Calculated properties

compound  space group  case  theory  remark  result
Co (cobalt)  No. 225  B-steps, running along a close-packed direction with triangular microfacets, on the (111) surface, 7-fold coordinated Co atom (neighbors within 2.94 Å) on the stepped (553) surface with 9.2 Å wide terraces and unreconstructed single-layer steps  PBEsol  -  outward displacement from the bulk site (normal to the vicinal surface) -0.11 Å; mean change in its bond lengths from the bulk -2.2 %; centre of its occupied d states (relative to the Fermi level) -2.00 eV; atomic magnetic moment 1.80 μB
missing Si atom near the interface of SiO₂ with Si(001) (model 3)  -  site coordinated to 4 Si in the Si layer, 2.1 Å from interface 1, Fermi level at the top of the Si valence band, with respect to elemental Si  HISS  one site in one model; the defect moves or rebonds away from this site; its rebonding leaves an atom further out short of a bond; not checked against measurements  formation energy (charge -2) 5.14 eV
amorphous SiO₂ with a surface OH density of 4.1 nm⁻²  -  etch step (*O)Si(OH)3 + H2O(g) + H2O(g) → *OH + H2O(g) + Si(OH)4(g) (H2O breaking the last Si-O back bond, with a second H2O as the proton's relay; once the site has reacted with 2 H2O), at the Si atom initially coordinated to four O atoms at 1.62, 1.63, 1.63 and 1.63 Å, breaking the 1.63 Å bond, 1.45 nm² supercell  transition-state theory on rev-vdW-DF2//r²SCAN+rVV10  r2SCAN+rVV10 missed its lab check on barriers; one patch of a glass that a learned potential made; one site of one small amorphous model; the products lie above the transition state; the saddle may be that of another motion; the surface is metastable, as it has a lower form  log10 of the rate constant of crossing the barrier in s⁻¹ (from the adsorbed state, 25 °C) -17.3; log10 of the rate constant of crossing the barrier in s⁻¹ (from the adsorbed state, 250 °C) -5.0; log10 of the rate constant of crossing the barrier in s⁻¹ (from the adsorbed state, 600 °C) 1.4
the reaction N2H4* → 2 NH2* on Mo(321) precovered with 10.8 F per nm²  -  1.11 nm² cell  RPBE//rev-vdW-DF2  not checked against measurements; the layer rearranges into a higher form than its reference, and a lower one may exist  reaction energy (each species adsorbed separately) -1.78 eV
4H-silicon carbide  No. 186  interstitial O atom neighboring a Mg substitutional on Si (Oᵢ–Mg_Si), 4H polytype, charge -1, spin 1/2, on the quasi-cubic site of Si, about Cs symmetry, nucleus: Si with 4 C at 1.81 to 1.88 Å, 1.81 Å from the atom with the most spin, mean of 2 alike  PBEsol on HSE06 geometries  -  net spin on the atom (in its Voronoi cell) 0.012 electrons
polar orthorhombic (Pca21) Hf0.5Zr0.5O2 with Ga on 3.12% of the cation sites and P on 3.12% of the cation sites  -  stress-free, one quasi-random Hf15Zr15GaPO64 cell  r²SCAN  not checked against measurements  mean optical permittivity 4.77
Ti₂CN  No. 141  Hᵢ migration, tunneling neglected, along the fastest direction [001], p(H₂) = 1 bar, assuming a dilute solution and no compound formation  PBEsol + harmonic transition-state theory on rescaled r²SCAN geometries and vibrations  not checked against measurements  log10 of the permeability in atoms/(m s) (100 °C) -6.1
H-terminated Ge(111) (one H per surface Ge atom)  -  etch step (*Ge)GeH2Cl + H2O(g) → *GeH + GeH2Cl(OH)(g) (H2O breaking the last Ge-Ge back bond), 1.25 nm² surface cell  r²SCAN+rVV10  -  change in the cell's outward dipole (at the transition state, from the surface before the step) 0.48 e Å; Hirshfeld charge of the reacting O atom (at the transition state) -0.16 e; Hirshfeld charge of the reacting H atom (at the transition state) 0.09 e; change in the cell's outward dipole (after the step, with any gaseous product gone, from the surface before the step) 0.17 e Å
zinc blende gallium arsenide  -  As-on-Ga antisite neighboring an As-on-Ga antisite (As_Ga–As_Ga), charge +2, atom: As with 4 As at 2.47 to 2.51 Å, part of the defect  HSE06 ΔSCF on r²SCAN geometries  such values missed their lab check; one k-point can split like atoms by about 0.3 eV; less sure, as charge may have moved towards the hole  core-level As 3d binding-energy shift (relative to the perfect crystal) 1.65 eV
amorphous In-Ga oxide (In:Ga = 3:1)  -  O atom (bonded to 3 In and 1 Ga at 1.98 to 2.26 Å), defect-free, quenched sample 6  r²SCAN with semicore states  such values missed their lab check; a learned potential made the glass  quadrupole coupling C_Q of ¹⁷O -2.46 MHz
amorphous phase of In-Ga-Zn-O with 1:3:2 cation stoichiometry  -  In atom (with a share of the trapped electrons; neighbours O at 2.07, 2.13 and 2.18 Å; nearest metal Zn at 2.80 Å; 1.58 Å from the defect) at an O vacancy (charge 0; the missing O was bonded to 1 In, 2 Ga and 1 Zn; nearest metals In at 1.6 Å, Ga at 2.0 Å, Zn at 2.1 Å, Ga at 2.2 Å and Zn at 3.6 Å)  r²SCAN  a learned potential made the glass  gain of s electrons in the atom's sphere (relative to the same atom without the defect) 0.15
theta-Al2O3  C2/m  Si on Al's site next to Si on Al's site, charge -1, spin 1/2, on the Al site with 4 O at a mean 1.77 Å and the Al site with 6 O at a mean 1.93 Å, about Cs symmetry, nucleus: O with 4 Al at 1.82 to 2.00 Å, 3.71 Å from the atom with the most spin, mean of 2 alike  HSE06  this charge is never the stable one  principal ¹⁷O hyperfine value (smallest in size) -28.8 MHz; principal ¹⁷O hyperfine value (middle in size) -29.0 MHz; principal ¹⁷O hyperfine value (largest in size) -38.8 MHz; core-polarization part of the isotropic ¹⁷O hyperfine coupling 1.96 MHz
Ta₂C (tantalum hemicarbide)  No. 164  Ir substitutional on C (Ir_C), rich limits from the elemental reference phases or the onset of spontaneous vacancy formation, neglecting secondary compound phases  PBEsol on r²SCAN geometries  not checked against measurements  solution energy (Ta-rich, Ir from bulk Ir) 4.57 eV; solution energy (C-rich, Ir from bulk Ir) 6.57 eV
the gas-phase protolysis Cu(dmap)2 + CH3OH → Cu(CH3O)(dmap) + Hdmap  -  Hdmap: 1-dimethylamino-2-propanol, dmap: 1-dimethylamino-2-propoxide  transition-state theory with Eckart tunneling on ωB97M-V//ωB97X-D3(BJ)  this method missed its lab check on rates; in ωB97M-V at 300 °C it's limited by the products' separation, so only an upper bound; overstated, as the saddle lies below the reactants  log10 of the reaction probability per collision (100 °C, high-pressure limit) -10.3; log10 of the reaction probability per collision (200 °C, high-pressure limit) -7.6; log10 of the reaction probability per collision (300 °C, high-pressure limit) -6.0; log10 of the reaction probability per collision (400 °C, high-pressure limit) -5.5
bare (111)-oriented iridium surface  -  F atom (bonded to Ta, and to Ir of the surface; one of 2 alike) of intact adsorbed TaF5, surface coverage 0.98 nm⁻²  r²SCAN+rVV10  -  bond length F-Ta 2.01 Å; bond length F-Ir (to the surface) 2.20 Å; height above the adsorbate-free surface's top heavy atom 2.2 Å
Si(100)-(2×1), with one Br on each dimer atom  -  etch step (*Si)2(*SiBr)SiBr + Cl2(g) → (*Si)2SiBrCl + *SiBrCl (Cl2 breaking the Si-Si dimer bond), 1.18 nm² cell  transition-state theory on HSE06-D3(BJ)//r²SCAN+rVV10  r2SCAN+rVV10 missed its lab check on barriers; a lower path may exist  log10 of the rate of crossing the barrier in s⁻¹ (from the gas at 1 Torr, per free site, 25 °C) -12.8; log10 of the rate of crossing the barrier in s⁻¹ (from the gas at 1 Torr, per free site, 250 °C) -6.2; log10 of the rate of crossing the barrier in s⁻¹ (from the gas at 1 Torr, per free site, 600 °C) -2.6; log10 of the rate constant of crossing the barrier in s⁻¹ (from the adsorbed state, 25 °C) -6.3; log10 of the rate constant of crossing the barrier in s⁻¹ (from the adsorbed state, 250 °C) 1.4